Crystal	Space group	Case	Method	Remark	Result
CaZn(CO3)2	R-3	substitutional Li on the Zn site	r2SCAN with HSE06 band edges	further charges may be stable	transition level above valence band (0/-1) 1.45 eV; transition level below conduction band (0/-1) 4.73 eV
Mg2B2O5	P-1	Be on B's site, site 2i at 0.16 0.12 0.83	HSE06	further charges may be stable	transition level above valence band (+1/0) 0.69 eV; transition level below conduction band (+1/0) 6.48 eV; transition level above valence band (0/-1) 1.27 eV; transition level below conduction band (0/-1) 5.91 eV
TbTaO4	C2/c	Cl on O's site, site 8f at 0.16 0.29 0.66	HSE06	further charges may be stable; 4f levels left out	transition level above valence band (+1/-1) 4.49 eV; transition level below conduction band (+1/-1) 1.21 eV
HfZrO4	Cmmm	O vacancy, site 4j at 0 0.19 0.5	DD-RSH-CAM	further charges may be stable	transition level above valence band (+2/+1) 4.34 eV; transition level below conduction band (+2/+1) 2.11 eV; transition level above valence band (+1/0) 4.94 eV; transition level below conduction band (+1/0) 1.50 eV
Ba2GaNbO6	Fm-3m	substitutional N on the O site	HSE06	-	transition level above valence band (+1/0) 1.41 eV; transition level below conduction band (+1/0) 3.40 eV; transition level above valence band (0/-1) 1.60 eV; transition level below conduction band (0/-1) 3.21 eV
Zn3GaAlSe6	R3	substitutional N on the Se site, 9b site (0.0, 0.34, 0.13)	DD-RSH-CAM	further charges may be stable	transition level above valence band (0/-1) 0.68 eV; transition level below conduction band (0/-1) 2.44 eV
hexagonal gallium nitride	-	substitutional B on the Ga site paired with the Ga self-interstitial	HSE06	B_Ga–Ga_i(+3) has rearranged away from the named sites	transition level above valence band (+3/+1) 1.90 eV; transition level below conduction band (+3/+1) 1.30 eV
tetragonal SZO	I4/mcm	substitutional Sm on the Sr site	HSE06	The perfect crystal gains by a distortion that a defect or a carrier set off in another calculation, so it is probably unstable at 0 K, and these numbers are for the undistorted form; 4f levels left out	transition level above valence band (+1/0) 5.22 eV; transition level below conduction band (+1/0) 0.00 eV
fergusonite lanthanum niobate	C2/c	substitutional Zr on the La site	r2SCAN with HSE06 band edges	further charges may be stable	transition level above valence band (+1/0) 4.31 eV; transition level below conduction band (+1/0) 1.05 eV
MgGeN2	I-42d	N vacancy	r2SCAN with HSE06 band edges	-	transition level above valence band (0/-1) 3.28 eV; transition level below conduction band (0/-1) 0.68 eV
BaCaTe4	P4/nbm	Sb on Te's site	HSE06	-	transition level above valence band (0/-1) 0.03 eV; transition level below conduction band (0/-1) 0.82 eV
Ba2Zr7O16	R-3	Zr self-interstitial	r2SCAN with HSE06 band edges	further charges may be stable	transition level above valence band (+1/0) 4.58 eV; transition level below conduction band (+1/0) 0.84 eV
Bi2O2(SO4)	C2/c	substitutional N on the O site, on the 8f position with (x, y, z) = (0.09, 0.36, 0.78)	r2SCAN with HSE06 band edges	further charges may be stable	transition level above valence band (0/-1) 0.94 eV; transition level below conduction band (0/-1) 3.10 eV
BaTi2F10	C2/c	substitutional Ga on the Ti site	r2SCAN with HSE06 band edges	-	transition level above valence band (+1/0) 1.84 eV; transition level below conduction band (+1/0) 4.36 eV; transition level above valence band (0/-1) 2.15 eV; transition level below conduction band (0/-1) 4.05 eV
SrMg2Sb2	P-3m1	substitutional Pr on the Sr site	r2SCAN+rVV10 with HSE06 band edges	4f levels left out	transition level above valence band (+1/0) 1.30 eV; transition level below conduction band (+1/0) 0.20 eV
m-zirconium dioxide	-	substitutional Hf on the Zr site paired with substitutional Ti on the Zr site	HSE06	-	transition level above valence band (+1/0) 0.29 eV; transition level below conduction band (+1/0) 4.91 eV; transition level above valence band (0/-1) 3.70 eV; transition level below conduction band (0/-1) 1.50 eV; transition level above valence band (-1/-2) 5.10 eV; transition level below conduction band (-1/-2) 0.11 eV